Crystal & Space group & Case & Functional & Result \\
\hline
hexagonal Cr3Fe3Ge2 & P-6m2 & - & PBE & calculated Eg 0.00 eV \\
tetragonal NaMgAs & P4/nmm & -0.5% strain applied along the [100] axis & r²SCAN & calculated minimum direct band gap 1.689 eV \\